| formula | method | result |
|---|---|---|
| cubic PbSe(100) on cubic Xe(100) | r2SCAN+rVV10 | W_sep 0.180 J m-2; shortest interfacial contact distance 4.25 Å; interface dipole 0.189 eV |
| rhombohedral Sr2NBr(10-14) on tetragonal CuInSe2(110), lattice match 2 | r2SCAN+rVV10 | W_sep 0.811 J m-2; shortest interfacial contact distance 1.94 Å; interface dipole -2.33 eV |
| cubic CaTe(100) on cubic Si(110), lattice match 3 | r2SCAN+rVV10 | W_sep 0.685 J m-2; shortest interfacial contact distance 2.67 Å; interface dipole -1.64 eV |
| rhombohedral Ni3C(01-12) on cubic V3Sb(110) | r2SCAN+rVV10 | W_sep 5.50 J m-2; shortest interfacial contact distance 2.14 Å; Φ(Ni3C) − Φ(V3Sb) 0.789 eV |